Calculated properties

When the (100) surface of Sr2P2Se6 (P21/c) is calculated with r²SCAN+rVV10, the surface formation energy is 0.3 J/m^2.